[r2SCAN+U+rVV10] Co2CuCsCl6 (C2/c): E_f = -1.19 eV atom⁻¹
[r2SCAN+rVV10] NbCsBr6 (C2/c): occupation n_5p per Cs atom = 6.0, centre of gravity of the occupied Cs 5p states with respect to the top of the valence band = -6.60 eV, occupation n_4d per Nb atom = 3.6, occupation n_4p per Br atom = 5.3, centre of gravity of the occupied Br 4p states with respect to the top of the valence band = -1.55 eV
[r2SCAN meta-GGA] Sc4AuN3 (P63/mmc): average Au Bader charge = -1.30 e, average Sc Bader charge = 1.77 e, average N Bader charge = -1.93 e
[r2SCAN shifted to the HSE06 gap] HgBaCsF6 (Imma): calculated absorption edge offset above Eg = 0.02 eV, direct absorption edge (α = 10 μm⁻¹) = 2.29 eV, α_dir(589 nm) = 0.00 per μm, theoretical maximum power conversion efficiency of a 0.5 μm thick solar cell from direct absorption = 11.5 %